Calculated properties

With r2SCAN, we obtain for monoclinic ZrLiNaSe₃ (P2₁/m) a formation energy relative to the convex hull of 28 meV atom⁻¹, a cohesive energy (E_coh) of 4.17 eV atom⁻¹ and a D_calc of 4.16 g/cc.

With r²SCAN+rVV10, we obtain for Ba2SrCa3Te6 (C2/m) a bulk modulus divided by modulus of rigidity of 1.65, a longitudinal wave velocity of 3.77 km/s, a shear wave velocity of 2.18 km/s, a Debye velocity of 2.42 km/s, a Debye temperature of 218 K and a minimum lattice thermal conductivity of 0.41 W/m-K.